Calculated properties

[rev-vdW-DF2] α-cristobalite SiO2(101) with 4.9 single silanols per nm², band of the rock of CH3 bonded to Si (mixed with the antisymmetric Si-C stretch of CH3 bonded to Si; the 2nd highest in wavenumber of 3 such; 2 modes per cell) at the reacting site before the step O-SiMe3* + ZrCl4 → O-ZrCl3* + SiMe3Cl (earlier: SiMe3(NMe2) binds at O-H and loses NMe2 as HNMe2), 1.6 nm² cell (remark: such values missed their lab check in r2SCAN+rVV10): harmonic vibrational frequency (intensity-weighted average) = 748 cm-1
[r2SCAN-D4//ωB97X-D3(BJ)] gas-phase adduct of Ta(OH)2I3 with H2O preceding protonolysis to Ta(OH)3I2 and HI, multiplicity: singlet (remark: not checked against measurements): 298 K enthalpy referenced to the isolated reactants = -56.8 kJ/mol
[r2SCAN molecular dynamics] Cl/Cu(111) at a coverage of 9.1 atoms/nm², recoil ejection of CuCl from the surface, 5.297 eV outward recoil normal to the surface applied to all of CuCl including shared ligands, one trajectory, 9 Cu-Cu, 2 Cu-Cl, 2 Cl-Cu bonds to the surface, Cu 1.60 Å below the highest atom, A = 0.66 nm², T = 0 K: highest force resisting detachment of CuCl from the surface = 2.10 eV/Å, upward displacement of the CuCl at maximum restoring force = 0.690 Å, angle of departure from the surface normal as the recoiling CuCl comes clear = 25 °, lateral center-of-mass kinetic energy of CuCl upon detachment from the surface = 0.07 eV, rovibrational kinetic energy of CuCl as it clears the surface = 0.41 eV, total kinetic energy of the slab atoms at the moment the CuCl comes clear = 1.02 eV
[r2SCAN+rVV10] Ga adatom on Ru(0001) (remark: the program warned about an electronic state): shortest distance to an Ru atom at the transition state of the lowest-barrier hop = 2.43 Å, height above the topmost atom of the clean surface at the saddle point of the lowest-barrier hop = 1.96 Å, Bader charge in the transition state (TS) of the easiest hop = 0.28 e, Hirshfeld spin moment (absolute value) of the diffusing adatom at the top of the lowest hopping barrier = 0.00 Bohr magnetons
[LAK on r2SCAN geometries] amorphous In-Zn-O with In:Zn = 1:2, Zn atom (bonded to 5 O at 1.94 to 2.15 Å), pristine, quenched model 7 (remark: such values missed their lab check; a learned potential made the glass): zinc-67 quadrupolar coupling C_Q = -8.8 MHz
[HSE06 on r2SCAN geometries] amorphous 2:3:1 indium-gallium-zinc oxide, O atom (bonded to 1 In and 2 Ga; to 1 In, 2 Ga and 1 Zn without the defect; 3.34 Å from the defect) at interstitial H (charge -1; as a hydroxyl; nearest metals In at 2.6 Å, In at 2.7 Å, In at 2.7 Å, In at 2.8 Å and In at 2.9 Å) (remark: such values missed their lab check; a learned potential made the glass; it may ionize in a larger cell; metals trap two of the electrons, and in HSE06 such forms are almost never as stable as charge +1; includes a lasting rearrangement of the glass): ¹⁷O quadrupole coupling C_Q (eQV_zz/h) = 5.16 MHz
[r2SCAN+rVV10 on rescaled r2SCAN geometries] Si3 Ti5 [P63/mcm], Ar_{i} migration (remark: not checked against measurements): migration energy E_m along [001] excluding zero-point energy = 2.27 eV, diffusion barrier along [001] with r2SCAN zero-point correction = 2.27 eV
[LAK on r2SCAN geometries] Si3Ge (P-4m2) with Tl on 3.12% of the Ge sites (3.8×10²⁰ cm⁻³), ordered alloy, periodic array of neutral dopants, at the undoped r2SCAN lattice, no spin-orbit coupling (remark: not checked against measurements): ΔE on doping of the lowest split VBM level = -0.330 eV, spectral weight of the lowest VBM-derived level = 26 %, doping-induced shift of the second-lowest sublevel of the split valence band edge = 0.186 eV, spectral weight carried by the second-lowest component of the split valence band maximum = 73 %
[r²SCAN] amorphous In-Ga-O with In:Ga = 3:1, O atom (bonded to 2 In and 1 Ga; 3.60 Å from the defect) at an O vacancy (charge +2; the missing O was bonded to 3 In and 1 Ga; nearest metals In at 2.1 Å, In at 2.2 Å, In at 2.6 Å, Ga at 2.6 Å and In at 3.6 Å) (remark: such values missed their lab check; a learned potential made the glass): ¹⁷O quadrupole coupling C_Q (eQV_zz/h) = 3.83 MHz, electric-field-gradient (EFG) asymmetry η = 0.45
[HSE06] As dangling bond (backed by three Ga) with added OH near the interface of HfO2 on GaAs(110), 1.1 Å into GaAs from interface 2, bottom GaAs (110) face / HfO2 (remark: one site in one model; the site was built around H, so may be tight; a lower structure may be missing; the passivant doesn't stay bonded at the defect; the defect moves or rebonds away from this site; its depth differs with its charge; not checked against measurements): energy released on binding a free OH radical (positive if bound), charge -1 throughout = 3.48 eV, E_b (positive = bound) vs. free OH radical, E_F = E_VBM of GaAs = 3.36 eV, binding energy (positive if bound) relative to a free OH radical, Fermi level at mid-gap of GaAs = 3.83 eV, E_b(OH) relative to the isolated OH radical, E_b > 0 if bound, E_F = E_C of GaAs = 4.45 eV
[HSE06 on r2SCAN geometries] amorphous 4:1:1 indium-gallium-zinc oxide, O atom (bonded to 1 In, 1 Ga and 1 Zn; 3.87 Å from the defect) at interstitial H (charge -1; as a hydroxyl; nearest metals Zn at 2.4 Å, In at 2.7 Å, In at 3.1 Å, Ga at 3.1 Å and Ga at 3.2 Å) (remark: such values missed their lab check; a learned potential made the glass; it may ionize in a larger cell; metals trap two of the electrons, and in HSE06 such forms are almost never as stable as charge +1; includes a lasting rearrangement of the glass): ¹⁷O quadrupole coupling C_Q (eQV_zz/h) = 6.00 MHz
[rev-vdW-DF2 on r2SCAN+rVV10 geometries] amorphous-phase HfAl2O5, reaction Al-O + H2 → Al-H + H-O of one molecule with one Al-O bond, mean value for 3 representative bonds (remark: the same calculation in r2SCAN+rVV10 missed its lab check on reaction energies; a learned potential made the glass; the search is unsure in glasses with a metal; many such bonds gave no path; at some sites the attacked bond doesn't fully break): E(product) − E(empty glass) − E(free molecule) = 1.86 eV
[HSE06 + one-dimensional multiphonon theory] A-type La2O3, Ge-for-La substitution, net magnetization 0 μB (q = +1), 1 μB (q = 0) (remark: one charge is never the lowest (negative U); the host also self-traps holes; such values missed their lab check badly, and real capture can be far faster): σ_p (direct multiphonon, 300 K, q = 0) = 1.6e-22 cm², σ_p (direct multiphonon, 150 K, q = 0) = 1.9e-24 cm², σ_p (direct multiphonon, 450 K, q = 0) = 6e-21 cm², nonradiative hole capture coefficient at room temperature, direct multiphonon emission, for a centre initially in charge state 0 = 1.2e-15 cm³/s, E_a of the hole-capture cross-section σ_p(T) around 300 K (initial charge state q = 0) = 0.22 eV
[transition-state theory with Eckart tunneling on ωB97M-V//ωB97X-D3(BJ)] the gas-phase ligand exchange SiHBr3 + SiH4 → SiH2Br2 + SiH3Br (remark: not checked against measurements): log₁₀[k_∞(100 °C)/(cm³ molec⁻¹ s⁻¹)] = -39.1, log₁₀[k_∞(200 °C)/(cm³ molec⁻¹ s⁻¹)] = -33.5, log₁₀[k_∞(300 °C)/(cm³ molec⁻¹ s⁻¹)] = -29.9, log₁₀[k_∞(400 °C)/(cm³ molec⁻¹ s⁻¹)] = -27.3
[B2GP-PLYP-D3(BJ)//ωB97X-D3(BJ)] gaseous W(CO)5(PMe3), name: pentacarbonyl(trimethylphosphine)tungsten (remark: not checked against measurements): first vertical ionization energy = 7.74 eV, adiabatic ionization energy = 7.62 eV
[r2SCAN+rVV10] AlN(10-10), with one OH on each top Al and one H on each top N, etch step *Al + *NH2 + HCl(g) → *Al-Cl + NH3(g) (HCl turning NH2 into NH3; once the site has reacted with 1 HCl), 0.93 nm² cell (remark: the path doesn't form the gaseous product; the surface is metastable, as it has a lower form): outward dipole moment of the cell at the TS relative to the unreacted surface = -0.02 e Å
[PBEsol on HSE06 geometries] monoclinic ZrO2, complex formed by a Cl-for-O substitution and F at an interstitial site, charge -1, spin 1/2, on the O site with 3 Zr at a mean 2.09 Å, about C1 symmetry, nucleus: Zr with 7 O at 2.06 to 2.28 Å, 3.16 Å from the atom with the most spin (remark: hardly checked against measurements for such a metal; much of the isotropic part may be the PAW potential's error; the isotropic part is numerically unsure by about 3 MHz; the orbital term is left out, and may be large; the isotropic part lacks core polarization): ⁹¹Zr isotropic hyperfine coupling constant = 17.8 MHz
[r²SCAN] interstitial-type O defect near the boundary of non-crystalline HfO2 on non-crystalline InGaZnO4, 0.0 Å from interface 1 on the amorphous HfO2 side, 2 O neighbours at q = +2, 1 Ga, 1 Hf and 1 Zn neighbours at q = -2 (remark: one site in one model; includes a wider rearrangement of the stack; the defect moves or rebonds away from this site; not converged with the cell's size; its depth differs with its charge; the same calculation in HSE06 missed its lab check): (0/-2) charge transition level above the a-InGaZnO4 VBM = 1.33 eV
[ωB97M-V/C-PCM//B3LYP-D4] H2O2 oxidation of the Si-Si bond in SiH3-SiH3, a cluster model of silicon, in water, 1 extra explicit H2O, etchant concentration 1 mol/L, one-step oxidative route (remark: this method missed its lab check): ΔG‡ at 25 °C (maximum rise in G from the reactants or any prior minimum) = 143.9 kJ/mol, log10 of the per-bond transition state theory rate in s⁻¹ at 25 °C in 1 M etchant = -12.4
[PBEsol on HSE06 geometries] zircon-type HfSiO4, complex formed by a F-for-O substitution and a P-for-Si substitution, charge -1, spin 1/2, about C1 symmetry, nucleus: P with 3 O at 1.66 to 1.78 Å and 1 Si at 2.45 Å, part of the defect and with the most spin (remark: this charge is never the stable one; the isotropic part lacks core polarization; in a test radical the isotropic part was over 25% off the all-electron value): isotropic ³¹P hyperfine coupling constant = 1537 MHz, ³¹P anisotropic hyperfine coupling constant b (A∥ = a + 2b) = 168 MHz
[r2SCAN+rVV10] amorphous-phase Y2Si2O7, one Ar atom, at one cell's bottleneck, in a ring of 2 Y, 3 Si and 5 O atoms, centred 1.68 Å from the nearest atom of the undisturbed glass, closest contact Ar to O 2.43 Å, at the transition state (remark: a learned potential made the glass): Bader effective charge of argon = -0.03 e, maximum displacement magnitude among the glass matrix atoms = 0.97 Å, energy cost of deforming the glass = 1.64 eV
[transition-state theory on r2SCAN+rVV10 with RPBE's prefactor] Al monomer at an A step (square microfacet) on Co(0001) (remark: this method missed its lab check on barriers; only a scale, as the barrier is under 3 kT): k_terrace per path for hopping (T = 25 °C) = 1.8e+11 s⁻¹, k_terrace per path for hopping (T = 100 °C) = 2.9e+11 s⁻¹, k_terrace per path for hopping (T = 250 °C) = 5.1e+11 s⁻¹, k_terrace per path for hopping (T = 400 °C) = 7e+11 s⁻¹
[r²SCAN] TiN [Fm-3m], cleavage through a sheet of Si on N sites in the (100) plane, 2.79 Si per nm² or 1 per 4 primitive cells of the plane, neutral cell, cut between atomic planes 2.12 Å apart, with Ti and N outermost on both sides: rigid-body separation energy E_sep at a crack opening of 2.2 Å = 2.748 J m⁻², unrelaxed W_sep at large separation = 3.028 J m⁻²
[r2SCAN on a learned potential's geometries] added fluorine atom in amorphous Ru70Ta30, average over simulation cells (remark: a learned potential made the glass; too high, as those sites weren't relaxed in DFT): median relative site energy vs. the most stable site, other sites only = 2.17 eV